Simulation summary

At the DFT-PBEsol level, vanadium at the titanium position in Zr2TiC3 (space group I4/mmm, No. 139) (1 in 5) shows a density of states within about 0.4 eV of the Fermi level of 0.207 states/eV per atom.

At the DFT (LDA) level, a neutral vacancy on the potassium sublattice (v_K) in K2VBr6 (space group Fm-3m, No. 225) (36-atom cell) shows a density of states within about 0.4 eV of the Fermi level of 0.488 states/eV per atom, a spin polarisation near the Fermi level of 81.35 %, a net spin moment of the cell of 2.999 μB and a largest spin moment on one atom of 0.811 μB.

According to DFT-PBEsol, iodine at the selenium position (I_Se) (site 1 of 2) in LaIr4Se8 (space group R-3m, No. 166) (1 in 16) has a density of states within about 0.4 eV of the Fermi level of 0.305 states/eV per atom.

At the DFT-r2SCAN level, a neutral Mg interstitial in Mg3ZnAl3Ge2 (space group P31m) (27-atom cell) shows a density of states within about 0.4 eV of the Fermi level of 0.311 states/eV per atom.

According to DFT-r2SCAN, Ca4Ni3Bi8 (space group P-4m2, No. 115) has a density of states within about 0.4 eV of the Fermi level of 0.633 states/eV per atom.

At the OFR2 level, W substituting for Nb in TiNbSi4 (space group C2/m) (16.7% W) shows a density of states within about 0.4 eV of the Fermi level of 0.417 states/eV per atom.

According to DFT (LDA), antimony at the copper position (Sb_Cu) in rhombohedral LaCuO3 (1 in 8) has a density of states within about 0.4 eV of the Fermi level of 0.292 states/eV per atom.

At the r2SCAN+rVV10 level, a neutral vacancy on the titanium sublattice (V_Ti) in TiCrCo2 (space group P4/mmm, No. 123) (32-atom cell) (remark: doubtful) shows a density of states within about 0.4 eV of the Fermi level of 0.634 states/eV per atom, a spin polarisation near the Fermi level of 39.48 %, a net spin moment of the cell of 30.45 μB and a largest spin moment on one atom of 2.295 μB.